Simulation summary

- ReMnF₆ (#148): r2SCAN+U valence band effective density of states Nv at 300 K 2.7e+21 per cm³, valence-band separation Ev1 − Ev2 within the VBM spin channel 0.00 eV, energy offset to the valence-band maximum of the other spin channel 0.96 eV
- CaNa₃B₅O₁₀ (#2): DFT-r2SCAN number of electrons in occupied 2p states per B atom 1.1, centre of gravity of the occupied B 2p states with respect to the top of the valence band -4.93 eV, number of electrons in occupied 2p states per O atom 5.0, centre of gravity of the occupied O 2p states with respect to the top of the valence band -2.86 eV
- Ir₃SrB₂ (#191): DFT-r2SCAN free-carrier plasma energy without interband screening 4.05 eV, lowest of the three principal unscreened plasma energies 3.94 eV, energy of the lowest-lying plasmon 15.85 eV, solar absorptance αs (opaque) 52 %, visible light transmission (VLT) through a 10 nm film 30 %, spectral width of the indefinite-permittivity range 0.00 eV
- PdNi₃Zr₃As₄ (#6): DFT-r2SCAN single-crystal elastic constant C11 202 GPa, single-crystal elastic constant C12 97.9 GPa, single-crystal elastic constant C13 95.9 GPa, single-crystal elastic constant C22 219 GPa, single-crystal elastic constant C23 106 GPa, single-crystal elastic constant C33 241 GPa
- FeCuS₄ (#10): DFT-r2SCAN avg. Bader vol. (Cu) 10.5 Å³, avg. Bader vol. (Fe) 9.5 Å³, avg. Bader vol. (S) 17.4 Å³
- K2NaYCl6 (P21/c): r2SCAN+rVV10 average K Bader charge 0.87 e, average Na Bader charge 0.88 e, average Y Bader charge 2.18 e, average Cl Bader charge -0.80 e
- GaBiO₃ (#54): DFT-r2SCAN shear modulus 43.8 GPa, E 114 GPa, negative ratio of transverse to axial strain 0.30, density 7.80 g cm⁻³, bulk modulus of elasticity 88.8 GPa, A^U 0.69
- Ga₅Pt₃Ba (#63): DFT-r2SCAN resistivity × MFP, worst axis 46.1 ×10⁻¹⁶ Ω m²
- PdCo₂Se₆ (#12): r2SCAN+rVV10 imaginary part of the interband dielectric function at 3 eV 11, imaginary part of the interband dielectric function at 5 eV 4.9
- Bi₁₂InRh₄ (#204): r2SCAN+rVV10 volume per atom 26.9 Å³ per atom
- Pd₄LaAs₃ (#123): DFT-r2SCAN R(450 nm) 43 %, R(550 nm) 45 %, R(633 nm) 52 %, R(650 nm) 52 %
- Al₃Fe₃Mn₂ (#71): DFT-r2SCAN average Mn Bader charge -0.12 e, average Fe Bader charge -0.78 e, average Al Bader charge 0.85 e